{"formula": "Ca8AuBi5", "sg": "I-4", "case": "neutral Bi vacancy (site 1 of 2), 28-atom cell", "xc": "r²SCAN+D3(BJ)", "calculated largest gap near EF [eV]": 0.341, "calculated E_LUMO − E_HOMO [eV]": 0.000}
{"formula": "orthorhombic LaLuO3", "case": "lanthanum-site hafnium, 1 in 8", "xc": "DD-RSH-CAM", "calculated largest gap near EF [eV]": 5.524, "calculated E_LUMO − E_HOMO [eV]": 1.359, "net spin magnetic moment per cell [μ_B]": 1, "largest local spin magnetic moment μ_spin [μ_B]": 0.191, "expt.": "undoped LaLuO3 (perovskite, Pnma): optical gap = 5.6 eV"}